First-principles data

unpassivated germanium (100) in the p(2×2) tilted-dimer structure, surface Ge atom (bonded to 3 Ge, and to B of the adsorbate; 0.4 Å below the adsorbate-free surface's top heavy atom) beside intact adsorbed BCl3, adsorbed at a surface density of 0.78 × 10¹⁴ per cm² by r2SCAN on r2SCAN+rVV10 geometries (remark: partly dissociated, with a bond stretched by over 18%; at best metastable, as a reacted form is lower) -> Bader charge of Ge (ground state) 0.13 e, Bader charge of Ge (with the core hole, counting its charge) -0.27 e